## La₄MgRu (F4̄3m)
r²SCAN results
La-5d N(E_F) per eV per La atom: 1.01
La-4f N(E_F) per eV per La atom: 0.078
Ru-4d N(E_F) per eV per Ru atom: 0.34

## Ba₃Pu₄O₁₂ (Im3̄)
r²SCAN results
net magnetization: 0.00 μ_B/atom

## MgCoBO₄ (Pnma)
r2SCAN+U results
electron effective mass along c: 1.6 mₑ
effective electron mass in the b direction: 3.3 mₑ

## Sr₄BiTe₃ (Pm3̄m)
r2SCAN+rVV10 results
saturation magnetic polarisation J_s: 0.005 T
spin polarization at E_F: -5 %